First-principles data

Ti₂GaC(112̄0) surface (R3̄m, No. 166), d_slab = 7.6 Å
functional: PBEsol
work function: 3.33 eV

Zr₆C₂N, slab cut parallel to the (101) plane, thickness ≈ 10 Å, indexed as {301} in the underlying tetragonal cell
functional: WC
density of states within about 0.2 eV of the Fermi level: 0.746 states/eV per atom

Sr2PtSn6 (P-3m1), (10-10) surface, 11.6 Å film
functional: HSE06
theoretical band gap: 0.00 eV

Ti₃Ir₂Pd (P4/mmm, No. 123)
functional: PBEsol
volume: 14.8 Å³ per atom